DFT results

1. Fe2Co5PtNi4 (P-1): DFT (PBEsol) E_f -0.02 eV atom⁻¹
2. Nb3MoCN2 (Immm): PET-MAD-S 1.6 (machine-learned potential) E_f -0.84 eV atom⁻¹
3. RbLiPdF6 (P312): DFT-LDA (remark: doubtful: it includes the strain energy of another functional's geometry) E_f -2.28 eV atom⁻¹
4. Y4ScSb5 (I4/m): HSE06 hybrid DFT (remark: doubtful: it includes the strain energy of another functional's geometry) E_f -1.34 eV atom⁻¹
5. W2Mo3S6Se4 (Cm): optB88-vdW (remark: doubtful: it includes the strain energy of another functional's geometry) E_f -0.87 eV atom⁻¹
6. MgBi4O8 (P-1): r2SCAN+D3(BJ)-ATM E_f -1.41 eV atom⁻¹
7. Ag3Al5 (Cm): HSE06 hybrid DFT (remark: doubtful: it includes the strain energy of another functional's geometry) E_f -0.04 eV atom⁻¹
8. InGaO2 (R-3m): HSE06 hybrid DFT E_f -1.49 eV atom⁻¹
9. Zn7S4Se3 (R3m): r2SCAN+D3(BJ) E_f -0.93 eV atom⁻¹
10. Sr2SnSb2 (Cmc2_1): DFT (PBEsol) E_f -0.75 eV atom⁻¹
11. LiFePb2O6 (R3): SCAN (remark: doubtful: it includes the strain energy of another functional's geometry) E_f -1.34 eV atom⁻¹
12. MnW3Fe2B4 (Amm2): SevenNet-l3i5 (machine-learned potential) E_f -0.38 eV atom⁻¹
13. BaMgIn2Ga2 (P-3m1): DFT (PBEsol) E_f -0.33 eV atom⁻¹
14. MnFeCo20Ni2 (Amm2): PET-OMat-S (machine-learned potential) E_f 0.01 eV atom⁻¹
15. TiAlCl6 (R-3): r2SCAN meta-GGA E_f -1.73 eV atom⁻¹
16. Mo3As2P (R32): DFT (PBEsol) E_f -0.43 eV atom⁻¹
17. Cd2Hg2Zn4SeS7 (Pm): PET-OMAD-S (machine-learned potential) E_f -0.58 eV atom⁻¹
18. Pb3Sn3TeSe5 (Cm): DFT (PBEsol) E_f -0.46 eV atom⁻¹
19. VMo2B2 (P4/mbm): MS-B86bl (remark: doubtful: it includes the strain energy of another functional's geometry) E_f -0.58 eV atom⁻¹
20. IrSnTe4 (C2/m): r2SCAN meta-GGA (remark: doubtful: it includes the strain energy of another functional's geometry) E_f -0.24 eV atom⁻¹
21. CaZn3Al (I4mm): DFT (PBEsol) E_f -0.21 eV atom⁻¹
22. Fe3Pt2Ni (C2/m): r2SCAN meta-GGA E_f -0.20 eV atom⁻¹
23. Ba2Sb2O7 (Cmcm): r2SCAN meta-GGA E_f -2.21 eV atom⁻¹
24. Zr2Ru3NiSi2Ge (Amm2): DFT (PBEsol) E_f -0.65 eV atom⁻¹